r2SCAN gives a Bi-on-Sn substitution (Bi_Sn) in trigonal SnMoSi in P3212 (sublattice concentration 1/9) an energy of substitution of 1.94 eV.